Calculated properties

alpha-Ge, interstitial manganese (Mnᵢ), at the measured lattice, charge +2, spin 5/2, about Td symmetry, nucleus: Ge with 4 Ge at 2.44 to 2.45 Å, 4.71 Å from the atom with the most spin, mean of 12 alike by r2SCAN on HSE06 geometries (remark: the isotropic part lacks core polarization) → ⁷³Ge Fermi contact hyperfine interaction -0.83 MHz, anisotropic ⁷³Ge hyperfine coupling constant b (A∥ = a + 2b) -0.08 MHz